Calculated properties

## elementary step RuCl2(CO)2* + * → RuCl(CO)2* + Cl* on Ru(0001)
r2SCAN+rVV10//rev-vdW-DF2 results
remark: this method puts whole depositions too far uphill
reaction energy relative to isolated adsorbed species, without coadsorbate interactions: -0.02 eV